Calculated properties

DFT-LDA run on Ti-alloyed polar Pca2₁ HfO2 with Ti on 6.25% of cation sites, ε_biax = -2%, (111) film, one Hf30Ti2O64 SQS, monodomain, axes: 1 long, 3 along P (P = 0 in fluorite) (remark: not checked against measurements) finished: out-of-plane d33,f of a substrate-clamped film = -1.68 pm/V
rev-vdW-DF2 run on reaction Zn(N(CH3)2)(C2H5)* → Zn(N(CH3)2)* + C2H5* on Mo(110) (remark: this method puts whole depositions too far uphill) finished: ΔrE for separately adsorbed species = -0.70 eV
ωB97M-V/SMD//B3LYP-D4 run on aqueous cleavage of the Si-O bond of Si(CH3)3-OSi(OH)3 (a cluster model of a silylated oxide or low-k film) by NH2OH (by its O), with 3 extra water molecules treated explicitly, 1 mol L⁻¹ etchant, direct pathway involving no adduct (remark: this method missed its lab check; a lower path may exist) finished: gas-phase electronic energy component of the Gibbs free energy of activation at 25 °C = 213.0 kJ/mol, solvation part of ΔG_act (continuum model, T = 25 °C) = -153.5 kJ/mol, ZPE contribution to ΔG‡ at 25 °C = 8.2 kJ/mol, thermal correction to ΔH‡ at 25 °C (ZPE not included) = 2.1 kJ/mol, −TΔS‡ at 25 °C = 47.6 kJ/mol
BEEF-vdW on rev-vdW-DF2 geometries run on bare Ru(0001), ordered monolayer of the amine C6H7N (R-NH2 → RNH2*, R = phenyl) (remark: not checked against measurements; a small difference, which magnifies errors) finished: reaction energy per additional molecule as coverage goes from 3.17 to 3.97 nm⁻² (negative if favourable) = 0.0 eV